We ran RPBE on TiNbAlC (P-3m1) (+1.5% biaxial strain in the (0001) plane, other dimensions held) and found that its calculated band-gap energy is 0.00 eV.